Simulation summary

compound; space group; system; method; result
orthorhombic Hg3GeF6; Cmmm, No. 65; -; r²SCAN; calculated Kane energy at the minimum direct band gap 4.59 eV
trigonal CaLa2GeBr4; P-3m1, No. 164; gap: G0W0, wavelength: 1064, thickness: 500; r²SCAN+rVV10; calculated Kane energy at the minimum direct band gap 1.03 eV
orthorhombic AlSnO(BO3); Pnma, No. 62; -; r²SCAN; calculated Kane energy at the minimum direct band gap 0.00 eV
hexagonal RbKSe2; P-62m, No. 189; gap: HSE06, wavelength: 480, thickness: 500; r²SCAN+rVV10; calculated Kane energy at the minimum direct band gap 0.12 eV
B2S3; P63/mcm; gap: HSE06, wavelength: 589, thickness: 500; r²SCAN; calculated Kane energy at the minimum direct band gap 0.00 eV
orthorhombic PtGeS; Pca2_1, No. 29; -; r²SCAN; calculated Kane energy at the minimum direct band gap 0.86 eV
triclinic SiClF2; P-1, No. 2; gap: HSE06, wavelength: 589, thickness: 500; r²SCAN; calculated Kane energy at the minimum direct band gap 2.34 eV
hexagonal SrAl2P2; P6_3/mmc, No. 194; -; r²SCAN; calculated Kane energy at the minimum direct band gap 4.98 eV
IrReAs2Te2; P21; gap: HSE06, wavelength: 589, thickness: 500; r²SCAN+rVV10; calculated Kane energy at the minimum direct band gap 0.08 eV
hexagonal ZnIn2S4; P3m1, No. 156; -; r²SCAN+rVV10; calculated Kane energy at the minimum direct band gap 0.85 eV
paraelectric SbSI; Pnma; -; r²SCAN+rVV10; "calculated Kane energy at the minimum direct band gap 0.27 eV; calculated absorption onset relative to the band gap 0.11 eV"
orthorhombic Al3AsS3; Pmm2, No. 25; gap: HSE06, wavelength: 589, thickness: 500; r²SCAN; calculated Kane energy at the minimum direct band gap 0.09 eV